Relaxed structures from a DFT study of these cases:
- C on O's site with added F near the interface of amorphous HfO2 on amorphous InGaZnO4
- C on O's site near the interface of amorphous HfO2 on amorphous InGaZnO4

They can include metastable forms and reference structures, such as a clean host or a free molecule. Learned potentials proposed many of the starting structures, and made any amorphous part.

A periodic cell (CGa20Hf40In20O159Zn20, charge +2, net moment 2 μB), relaxed in r2SCAN:
260
Lattice="11 0 0 0 11 0 0 0 26.3517" pbc="T T T"
O 7.866 1.042 0.061
O 6.052 8.391 0.104
In 1.728 9.311 0.229
O 4.382 5.696 0.433
O 5.187 0.076 0.46
Ga 0.875 4.333 0.719
O 3.442 8.263 0.664
In 9.531 2.157 0.89
O 10.38 5.588 0.873
Zn 5.245 2.012 0.993
O 0.22 7.954 1.122
O 7.631 9.768 1.534
Zn 6.987 7.504 1.591
O 7.187 5.428 1.682
In 4.854 9.559 1.823
In 1.9 1.039 1.907
In 9.706 9.558 1.855
O 0.763 10.286 1.852
O 0.763 2.835 1.982
O 1.846 5.355 1.999
Zn 7.277 0.588 2.079
O 3.671 2.16 2.195
Ga 9.004 5.503 2.221
In 3.643 6.594 2.191
O 8.791 7.446 2.304
O 6.615 2.411 2.38
Ga 0.665 6.771 2.482
O 9.268 0.845 2.631
O 9.229 3.657 2.633
O 5.362 7.734 2.783
O 3.225 10.449 2.836
Zn 2.964 3.776 2.908
Zn 6.182 4.209 2.852
O 2.011 7.813 3.141
O 5.863 10.846 3.409
O 4.528 4.886 3.484
O 10.466 5.926 3.638
Ga 1.649 9.606 3.568
Zn 4.268 0.954 3.702
Zn 8.154 2.456 3.846
In 0.116 3.846 3.775
O 10.339 9.28 3.921
O 1.247 0.61 4.084
In 9.124 7.596 4.508
In 10.207 0.373 4.559
O 2.004 3.985 4.603
O 7.673 5.962 4.553
In 5.802 7.131 4.733
Ga 6.851 10.354 4.849
O 3.7 6.796 5.004
O 7.286 8.621 5.001
O 6.821 3.225 5.09
O 8.189 0.653 5.217
O 10.198 2.63 5.169
O 3.771 1.752 5.39
O 2.093 9.416 5.441
In 3.659 4.774 5.573
Ga 7.283 4.785 5.913
In 2.06 0.617 6.055
Zn 5.46 2.151 6.079
Ga 3.039 8.011 6.159
O 6.006 0.084 6.349
O 5.649 5.553 6.363
O 9.946 7.512 6.46
O 10.995 10.726 6.451
Zn 0.425 8.785 6.706
O 4.785 8.476 6.76
Ga 10.657 3.048 6.902
Ga 7.752 0.978 7.058
O 0.109 4.753 7.408
O 8.358 4.897 7.424
O 1.854 7.431 7.432
Ga 4.92 10.146 7.503
O 1.024 1.922 7.559
O 3.271 4.428 7.626
Ga 9.802 6.083 7.55
O 6.482 2.232 7.75
O 9.213 2.164 7.744
Zn 5.629 6.974 7.705
O 3.19 10.751 7.692
O 8.471 10.576 8.025
Zn 1.76 5.612 8.085
In 10.424 0.364 8.351
O 7.241 7.287 8.71
O 0.637 9.532 8.808
In 7.86 3.442 8.937
Zn 2.155 2.39 9.001
O 5.769 10.424 9.107
Ga 4.271 4.561 9.242
O 4.554 6.461 9.246
Ga 2.396 10.042 9.228
O 10.324 6.638 9.304
In 7.632 9.204 9.267
Zn 5.528 1.411 9.445
O 3.992 2.722 9.631
O 6.142 4.484 10.009
Ga 10.961 8.292 10.005
O 3.661 8.946 10.001
O 2.146 0.584 10.149
O 2.436 5.45 10.148
O 10.015 0.834 10.305
O 7.184 1.979 10.331
In 6.364 6.591 10.541
Ga 3.209 7.173 10.515
O 9.107 3.933 10.62
O 9.37 8.988 10.606
Ga 9.662 5.679 10.749
O 1.32 2.868 10.807
O 1.439 8.01 11.105
O 6.562 8.803 11.119
Ga 4.973 9.867 11.072
Zn 0.586 1.051 11.294
O 5.063 0.7 11.369
In 8.312 0.664 11.395
In 3.344 1.816 11.558
Ga 1.661 4.473 11.619
O 8.207 6.397 11.612
Zn 6.678 3.315 11.709
O 0.034 5.392 11.931
O 4.578 6.718 11.879
O 3.354 3.863 12.308
In 8.597 8.376 12.503
In 9.781 3.29 12.559
O 1.397 10.445 12.641
O 4.277 9.382 12.754
Ga 4.4 5.209 12.902
O 7.852 2.123 12.954
Ga 1.291 8.344 12.97
O 8.406 10.434 13.019
O 10.688 1.504 13.069
O 6.133 4.501 13.142
C 2.181 0.341 13.16
O 10.538 7.773 13.365
Zn 5.526 8.158 13.43
O 2.082 6.641 13.459
O 0.944 3.857 13.585
Zn 7.671 5.781 13.701
O 7.235 7.623 13.843
O 9.331 4.708 13.984
Zn 10.078 10.815 13.996
Hf 0.218 5.809 14.122
Zn 3.591 10.112 14.358
Hf 1.3 2.087 14.5
Hf 7.288 1.099 14.72
O 4.28 5.563 14.737
O 1.878 8.799 14.757
O 5.552 2.297 15.102
Hf 2.995 7.112 15.341
O 4.651 8.338 15.28
O 0.455 0.228 15.405
Hf 5.651 4.276 15.445
O 8.736 10.961 15.515
O 7.299 5.28 15.692
O 5.913 10.855 15.682
O 8.315 2.475 15.755
O 2.781 2.594 15.77
O 1.605 5.644 15.818
O 0.009 2.729 15.892
O 10.175 6.089 15.878
O 3.186 10.802 16.079
Hf 9.138 4.357 16.205
Hf 9.869 1.167 16.636
Hf 4.448 1.286 16.569
Hf 1.237 9.745 16.721
Hf 5.831 9.057 16.805
O 7.492 8.05 16.94
O 2.344 7.861 17.154
O 10.759 8.279 17.15
O 5.317 4.291 17.347
Hf 1.726 3.378 17.47
Hf 0.559 6.432 17.465
O 10.83 4.345 17.595
O 5.038 7.419 17.842
O 10.449 10.638 17.821
O 5.814 1.488 18.023
O 8.271 4.663 17.96
O 3.417 2.298 18.233
Hf 6.727 6.137 18.171
Hf 9.001 8.77 18.167
O 9.25 1.99 18.343
O 2.176 10.284 18.348
O 2.064 5.151 18.536
O 5.052 9.943 18.5
O 0.966 2.033 18.65
O 7.901 10.413 18.553
Hf 3.495 8.518 19.024
Hf 5.182 3.228 19.172
O 8.089 7.205 19.226
Hf 9.825 3.783 19.316
O 10.552 6.124 19.305
Hf 9.645 0.415 19.691
Hf 2.51 0.853 19.7
O 5.804 5.307 19.695
O 1.62 7.781 19.683
Hf 6.283 0.269 19.768
O 9.949 9.023 19.969
O 6.8 2.497 20.171
O 4.511 1.283 20.348
Hf 1.367 5.783 20.389
O 8.599 4.76 20.52
O 0.504 0.193 20.616
O 4.234 7.599 20.633
O 2.969 9.938 20.601
O 0.397 4.053 20.722
O 9.672 2.213 20.781
O 4.124 3.839 20.787
O 8.076 0.185 20.938
Hf 9.233 6.654 20.941
Hf 0.758 9.138 21.06
O 2.243 2.015 21.383
O 5.963 9.922 21.426
Hf 4.657 5.726 21.599
O 0.138 7.025 21.741
Hf 7.522 3.523 21.753
Hf 0.36 2.251 21.9
O 7.903 7.821 21.864
O 2.532 5.94 21.989
Hf 4.103 2.339 22.328
O 6.502 5.195 22.273
Hf 4.161 9.226 22.256
Hf 7.881 9.771 22.404
O 2.065 8.688 22.593
O 10.069 9.556 22.558
O 4.012 0.223 22.83
O 6.14 2.414 22.873
O 8.944 5.619 22.85
O 5.074 7.38 23.072
O 4.138 4.291 23.208
O 8.695 2.89 23.278
O 0.594 0.817 23.451
O 0.399 3.407 23.53
Hf 1.519 6.966 23.47
Hf 7.238 6.712 23.561
O 8.505 0.098 24.015
O 7.236 8.751 24.112
O 3.254 2.117 24.291
Hf 9.678 4.415 24.368
Hf 10.387 10.413 24.381
O 3.953 9.259 24.497
O 6.112 0.295 24.556
Hf 7.288 1.99 24.595
O 0.079 6.019 24.593
O 2.942 6.339 24.706
Hf 4.117 0.236 24.864
O 5.88 5.831 24.875
O 0.606 8.618 24.881
Hf 1.196 2.053 25.011
Hf 3.996 4.34 25.179
O 8.481 6.329 25.254
Hf 4.575 7.416 25.314
O 8.232 3.593 25.637
O 5.564 3.049 25.72
Hf 7.26 10.016 25.792
O 10.787 0.79 25.921
O 10.74 3.33 25.925
Hf 10.147 7.266 25.873
O 9.293 9.238 25.904
O 2.256 3.683 26.008
O 2.377 0.383 26.108
Zn 6.853 4.839 26.234

A periodic cell (CGa20Hf40In20O159Zn20, net moment 2 μB), relaxed in r2SCAN:
260
Lattice="11 0 0 0 11 0 0 0 26.3517" pbc="T T T"
O 7.838 1.044 0.062
O 6.025 8.399 0.12
In 1.709 9.316 0.23
O 4.356 5.711 0.446
O 5.159 0.088 0.458
Ga 0.859 4.347 0.719
O 3.416 8.266 0.678
In 9.493 2.185 0.881
O 10.363 5.604 0.897
Zn 5.221 2.025 0.999
O 0.201 7.969 1.12
O 7.609 9.783 1.543
Zn 6.97 7.525 1.613
O 7.167 5.447 1.708
In 4.822 9.572 1.818
O 0.732 10.306 1.844
In 1.867 1.054 1.898
In 9.684 9.582 1.858
O 0.748 2.858 1.987
O 1.83 5.375 1.992
Zn 7.255 0.608 2.067
O 3.646 2.161 2.19
In 3.63 6.603 2.226
O 6.618 2.436 2.345
Ga 8.982 5.529 2.251
O 8.785 7.475 2.304
Ga 0.644 6.782 2.474
O 9.247 0.873 2.64
O 9.216 3.679 2.644
O 5.348 7.762 2.797
O 3.189 10.459 2.826
Zn 2.934 3.777 2.9
Zn 6.182 4.215 2.907
O 1.974 7.838 3.139
O 5.833 10.875 3.388
O 4.495 4.876 3.466
O 10.452 5.948 3.649
Ga 1.603 9.63 3.572
Zn 4.217 0.95 3.709
Zn 8.148 2.462 3.845
In 0.097 3.863 3.788
O 10.333 9.317 3.925
O 1.223 0.645 4.089
O 7.67 6.013 4.526
In 9.129 7.628 4.521
In 10.197 0.401 4.596
O 1.984 4.007 4.593
In 5.788 7.21 4.766
Ga 6.842 10.402 4.821
O 3.667 6.816 4.939
O 6.774 3.29 5.02
O 7.298 8.677 4.978
O 8.177 0.695 5.222
O 10.181 2.658 5.19
O 3.743 1.764 5.385
O 2.071 9.459 5.426
In 3.652 4.803 5.552
Ga 7.273 4.83 5.88
In 2.028 0.65 6.084
Zn 5.442 2.171 6.056
Ga 2.995 8.022 6.102
O 5.975 0.114 6.298
O 5.648 5.617 6.316
O 9.922 7.553 6.474
O 10.974 10.772 6.503
O 4.768 8.469 6.678
Zn 0.396 8.833 6.777
Ga 10.632 3.087 6.931
Ga 7.753 0.981 7.083
O 0.081 4.801 7.406
O 8.354 4.908 7.375
O 1.828 7.466 7.391
Ga 4.894 10.142 7.437
O 1.004 1.961 7.586
O 3.293 4.507 7.578
Ga 9.767 6.129 7.58
O 6.479 2.253 7.697
Zn 5.58 6.98 7.721
O 3.163 10.735 7.683
O 9.204 2.185 7.765
Zn 1.75 5.639 8.072
O 8.494 10.611 8.07
In 10.422 0.433 8.459
O 7.228 7.281 8.672
O 0.612 9.568 8.848
In 7.81 3.485 8.913
O 5.795 10.402 8.982
Zn 2.009 2.349 9.148
Ga 2.4 10.041 9.24
Ga 4.221 4.55 9.26
O 4.533 6.465 9.25
O 10.272 6.709 9.318
In 7.584 9.203 9.255
Zn 5.54 1.373 9.402
O 3.942 2.682 9.533
O 6.121 4.491 9.977
O 2.389 5.454 10.047
O 3.65 8.945 10.011
Ga 10.92 8.356 10.078
O 2.142 0.537 10.229
O 7.201 1.973 10.281
O 10.098 0.939 10.446
O 9.062 3.987 10.55
In 6.353 6.604 10.54
Ga 3.172 7.169 10.512
O 9.295 9.053 10.626
Ga 9.658 5.71 10.762
O 1.223 2.848 10.877
O 1.412 7.905 11.079
O 6.508 8.782 11.085
O 5.113 0.644 11.237
Ga 4.929 9.827 11.152
In 8.299 0.621 11.371
Zn 0.691 0.599 11.537
In 3.451 1.884 11.524
Ga 1.723 4.46 11.57
O 8.205 6.438 11.603
Zn 6.826 3.323 11.707
O 0.034 5.267 11.895
O 4.565 6.776 11.861
O 3.532 4.006 11.974
In 9.994 3.186 12.336
In 8.61 8.45 12.579
O 0.366 9.955 12.574
O 4.254 9.38 12.827
O 8.056 2.167 12.873
Ga 4.477 5.246 12.85
Ga 1.094 8.316 12.969
O 6.186 4.507 13.101
O 8.092 10.494 13.061
O 10.936 1.549 13.201
C 2.907 0.87 13.329
O 10.421 7.494 13.373
O 1.277 3.935 13.535
O 2.031 6.711 13.484
Zn 5.544 8.193 13.489
Zn 7.798 5.737 13.619
O 7.245 7.57 13.828
O 9.444 4.556 13.922
Zn 10.475 10.727 14.023
Hf 0.235 5.695 14.101
Zn 3.319 10.214 14.318
Hf 1.521 2.164 14.455
Hf 7.584 0.955 14.642
O 4.233 5.476 14.677
O 1.85 8.847 14.822
O 5.796 2.255 15.059
Hf 2.97 7.081 15.313
O 4.695 8.143 15.299
Hf 5.66 4.223 15.369
O 9.174 10.936 15.404
O 0.827 0.313 15.622
O 7.339 5.181 15.577
O 8.592 2.364 15.748
O 3.015 2.615 15.813
O 6.31 10.84 15.76
O 0.267 2.825 15.882
O 1.646 5.567 15.854
O 10.201 6.016 15.868
Hf 9.133 4.314 16.161
O 3.767 10.552 16.21
Hf 4.635 1.289 16.51
Hf 10.167 1.224 16.657
Hf 5.684 9.133 16.763
Hf 1.166 9.63 16.79
O 7.375 8.101 16.974
O 2.292 7.792 17.165
O 10.691 8.206 17.172
O 5.391 4.293 17.314
Hf 1.798 3.367 17.428
Hf 0.542 6.361 17.447
O 10.831 4.291 17.629
O 8.251 4.675 17.926
O 4.958 7.412 17.899
O 10.423 10.57 17.861
O 5.848 1.474 18.063
Hf 6.646 6.162 18.148
Hf 8.931 8.76 18.16
O 9.309 1.983 18.335
O 3.458 2.313 18.274
O 2.211 10.221 18.329
O 1.011 1.876 18.441
O 2.059 5.135 18.561
O 5.089 9.889 18.631
O 7.915 10.426 18.638
Hf 3.484 8.485 19.035
Hf 5.19 3.239 19.161
O 8.037 7.191 19.212
Hf 9.752 3.817 19.299
O 10.533 6.088 19.315
Hf 2.515 0.831 19.641
Hf 9.572 0.438 19.671
O 5.755 5.33 19.694
O 1.606 7.764 19.718
Hf 6.249 0.231 19.803
O 9.912 8.865 20.003
O 6.803 2.534 20.179
O 4.513 1.272 20.374
Hf 1.333 5.754 20.384
O 8.561 4.807 20.534
O 0.439 0.181 20.586
O 2.926 9.941 20.62
O 0.393 3.995 20.675
O 4.206 7.604 20.688
O 9.612 2.236 20.793
O 4.122 3.83 20.792
Hf 9.211 6.715 20.909
O 8.047 0.192 20.991
Hf 0.727 9.127 21.053
O 2.216 1.988 21.333
O 5.938 9.911 21.488
Hf 4.628 5.717 21.601
Hf 7.515 3.538 21.758
O 0.113 6.994 21.763
Hf 0.331 2.228 21.866
O 7.857 7.822 21.88
O 2.501 5.915 21.993
Hf 4.076 2.327 22.309
O 6.468 5.197 22.284
Hf 4.121 9.217 22.266
Hf 7.849 9.772 22.43
O 2.025 8.678 22.605
O 10.041 9.546 22.573
O 3.976 0.22 22.837
O 6.11 2.417 22.874
O 8.911 5.617 22.869
O 5.048 7.379 23.108
O 4.109 4.284 23.213
O 8.655 2.888 23.306
O 0.574 0.808 23.444
O 0.359 3.394 23.507
Hf 1.489 6.95 23.459
Hf 7.211 6.706 23.566
O 8.481 0.09 24.036
O 7.222 8.738 24.143
O 3.214 2.114 24.281
Hf 9.648 4.418 24.367
Hf 10.368 10.413 24.382
O 3.913 9.263 24.517
O 6.086 0.288 24.552
Hf 7.242 1.999 24.6
O 0.055 6.016 24.61
O 2.918 6.336 24.71
Hf 4.087 0.242 24.863
O 5.855 5.819 24.891
O 0.576 8.621 24.89
Hf 1.165 2.066 24.993
Hf 3.979 4.347 25.18
O 8.454 6.326 25.277
Hf 4.548 7.414 25.326
O 5.537 3.039 25.71
O 8.212 3.592 25.665
Hf 7.239 10.02 25.797
O 10.754 0.814 25.915
O 10.725 3.352 25.925
Hf 10.122 7.27 25.884
O 9.273 9.246 25.921
O 2.237 3.686 26.006
O 2.346 0.389 26.107
Zn 6.852 4.863 26.256

A periodic cell (CGa20Hf40In20O159Zn20, charge -2), relaxed in r2SCAN:
260
Lattice="11 0 0 0 11 0 0 0 26.3517" pbc="T T T"
O 7.887 1.064 0.045
O 6.053 8.432 0.132
In 1.723 9.34 0.253
O 4.382 5.744 0.449
O 5.178 0.109 0.459
Ga 0.874 4.378 0.726
O 3.435 8.294 0.7
In 9.52 2.203 0.886
O 10.38 5.642 0.889
Zn 5.238 2.048 0.988
O 0.197 8.005 1.149
O 7.68 9.809 1.522
Zn 6.976 7.542 1.626
O 7.198 5.479 1.689
In 4.834 9.602 1.831
In 1.9 1.074 1.931
In 9.718 9.579 1.9
O 0.762 10.327 1.895
Zn 7.291 0.633 2.035
O 0.788 2.885 2.003
O 1.844 5.425 1.974
O 3.675 2.174 2.194
Ga 9.007 5.573 2.244
O 6.687 2.485 2.253
In 3.659 6.599 2.255
O 8.785 7.508 2.34
Ga 0.667 6.813 2.502
O 9.255 3.723 2.616
O 9.252 0.946 2.722
O 5.355 7.786 2.82
Zn 2.922 3.791 2.886
Zn 6.213 4.225 2.877
O 3.237 10.499 2.898
O 1.998 7.875 3.155
O 5.899 10.93 3.304
O 4.52 4.84 3.422
Ga 1.653 9.666 3.621
O 10.458 5.977 3.654
Zn 4.282 1.007 3.759
Zn 8.204 2.461 3.785
In 0.072 3.871 3.815
O 10.3 9.345 3.981
O 1.251 0.65 4.139
O 7.659 6.016 4.516
O 1.95 4.062 4.554
In 9.094 7.643 4.554
In 10.214 0.398 4.699
In 5.747 7.169 4.793
Ga 6.786 10.39 4.819
O 6.848 3.265 4.941
O 3.645 6.667 4.915
O 7.247 8.666 5.002
O 10.156 2.637 5.217
O 8.152 0.597 5.336
O 3.77 2.075 5.34
O 2.052 9.417 5.465
In 3.685 4.597 5.573
Ga 7.295 4.796 5.84
O 5.52 0.057 5.953
Zn 5.566 2.082 5.979
Ga 2.935 7.893 6.036
In 2.075 0.735 6.117
O 5.648 5.515 6.297
O 9.888 7.547 6.498
O 4.713 8.357 6.633
O 0.033 10.871 6.625
Zn 0.369 8.85 6.76
Ga 10.736 3.044 6.95
Ga 8.06 1.002 7.17
O 0.106 4.801 7.303
O 8.367 4.856 7.337
O 1.804 7.356 7.34
Ga 4.841 10.062 7.319
O 1.238 2.127 7.488
O 6.624 2.122 7.588
O 3.348 4.439 7.639
Ga 9.785 6.083 7.57
Zn 5.529 6.882 7.704
O 3.155 10.732 7.702
O 9.374 2.179 7.917
Zn 1.772 5.553 8.059
O 8.654 10.55 8.093
O 7.197 7.233 8.604
O 5.912 10.415 8.719
In 10.523 0.333 8.788
O 0.561 9.301 8.75
In 7.739 3.518 8.874
Zn 2.098 2.254 9.199
O 4.458 6.529 9.239
In 7.62 9.147 9.164
Ga 2.288 9.962 9.157
Zn 5.524 1.296 9.261
O 10.252 6.509 9.344
Ga 4.181 4.541 9.351
O 3.986 2.553 9.653
O 1.468 0.434 9.899
O 6.066 4.577 9.889
Ga 10.911 8.158 10.046
O 2.389 5.416 10.052
O 3.576 9.026 10.068
O 7.001 2.15 10.242
In 6.316 6.635 10.509
Ga 3.132 7.16 10.518
O 9.299 8.876 10.526
O 9.628 0.896 10.624
O 8.89 3.948 10.629
O 1.055 2.998 10.654
Ga 9.608 5.629 10.875
O 6.517 8.771 10.987
O 1.408 7.878 11.091
O 5.401 0.436 11.201
Ga 4.902 9.676 11.26
In 7.664 0.574 11.41
In 10.237 2.646 11.614
Ga 1.732 4.427 11.6
O 8.135 6.403 11.609
In 3.922 1.921 11.79
Zn 6.97 3.498 11.754
O 4.537 6.803 11.823
Zn 1.333 0.218 11.884
O 3.62 4.056 11.884
O 0.03 5.224 11.908
In 8.653 8.404 12.506
O 0.164 9.838 12.544
Ga 4.479 5.311 12.864
O 7.469 2.002 12.965
Ga 1.013 8.264 13.025
O 4.366 9.327 12.959
O 8.076 10.399 13.047
C 2.667 0.937 13.091
O 6.197 4.604 13.159
O 10.645 1.644 13.337
O 10.38 7.382 13.359
O 1.37 3.92 13.498
O 2.013 6.676 13.462
Zn 7.846 5.768 13.745
Zn 5.675 8.274 13.718
Zn 10.014 10.822 13.703
O 7.349 7.602 13.882
O 9.38 4.582 14.039
Hf 0.188 5.585 14.078
Zn 3.253 10.398 14.161
Hf 1.412 2.107 14.376
Hf 7.357 1.011 14.72
O 4.227 5.495 14.69
O 1.834 8.84 14.761
O 5.601 2.281 15.163
Hf 2.956 7.107 15.279
Hf 5.657 4.261 15.412
O 4.729 8.115 15.437
O 8.972 10.925 15.38
O 0.712 0.362 15.587
O 7.309 5.244 15.741
O 8.388 2.387 15.777
O 6.033 10.817 15.765
O 2.835 2.552 15.86
O 0.082 2.865 15.922
O 1.673 5.592 15.865
O 10.235 6.028 15.922
O 3.372 10.621 16.145
Hf 9.194 4.284 16.162
Hf 10.023 1.179 16.532
Hf 4.443 1.25 16.55
Hf 1.298 9.753 16.7
Hf 5.79 9.065 16.85
O 7.475 8.071 16.956
O 2.376 7.834 17.161
O 10.785 8.277 17.151
O 5.333 4.331 17.349
Hf 1.724 3.362 17.44
Hf 0.589 6.42 17.431
O 10.869 4.358 17.677
O 10.424 10.621 17.833
O 8.299 4.636 17.982
O 5.07 7.435 18.007
O 5.808 1.489 18.052
Hf 6.742 6.116 18.131
Hf 9.025 8.777 18.137
O 9.322 2.001 18.294
O 3.436 2.293 18.28
O 2.19 10.264 18.393
O 2.102 5.137 18.578
O 5.054 9.954 18.596
O 7.912 10.411 18.586
O 1 1.993 18.658
Hf 3.505 8.51 19.035
Hf 5.182 3.241 19.143
O 8.113 7.193 19.197
Hf 9.787 3.804 19.29
O 10.586 6.148 19.333
Hf 9.633 0.461 19.62
Hf 2.514 0.862 19.681
O 5.835 5.302 19.711
O 1.655 7.781 19.732
Hf 6.278 0.28 19.761
O 9.96 8.919 19.992
O 6.813 2.522 20.16
O 4.525 1.294 20.395
Hf 1.37 5.759 20.369
O 0.465 0.199 20.628
O 8.626 4.811 20.568
O 2.954 9.946 20.65
O 0.397 4.042 20.747
O 4.245 7.624 20.697
O 9.64 2.236 20.772
O 4.139 3.85 20.796
O 8.088 0.192 20.936
Hf 9.256 6.729 20.902
Hf 0.777 9.142 21.049
O 2.238 2.011 21.398
O 5.966 9.945 21.475
Hf 4.67 5.735 21.583
Hf 7.52 3.552 21.721
O 0.15 7.04 21.775
Hf 0.342 2.253 21.868
O 7.885 7.848 21.863
O 2.542 5.938 21.99
Hf 4.098 2.345 22.317
O 6.505 5.217 22.296
Hf 4.163 9.236 22.264
Hf 7.883 9.799 22.394
O 2.062 8.703 22.628
O 10.065 9.559 22.587
O 4.009 0.24 22.853
O 6.14 2.431 22.872
O 8.954 5.68 22.89
O 5.082 7.402 23.112
O 4.143 4.302 23.219
O 8.686 2.925 23.265
Hf 1.527 6.967 23.443
O 0.595 0.833 23.468
O 0.38 3.408 23.53
Hf 7.241 6.743 23.562
O 8.507 0.135 24.011
O 7.244 8.779 24.126
O 3.24 2.133 24.306
Hf 9.683 4.444 24.346
Hf 10.389 10.431 24.378
O 3.949 9.283 24.532
O 6.114 0.322 24.564
Hf 7.286 2.018 24.574
O 0.094 6.037 24.614
O 2.953 6.356 24.712
Hf 4.114 0.259 24.876
O 5.889 5.854 24.897
O 0.613 8.65 24.908
Hf 1.189 2.086 25.01
Hf 4.002 4.374 25.181
O 8.477 6.38 25.284
Hf 4.575 7.436 25.337
O 8.24 3.619 25.628
O 5.567 3.077 25.709
Hf 7.276 10.039 25.786
O 10.782 0.833 25.941
O 10.745 3.377 25.94
Hf 10.155 7.296 25.875
O 9.3 9.266 25.893
O 2.258 3.717 26.014
O 2.373 0.402 26.134
Zn 6.875 4.869 26.247
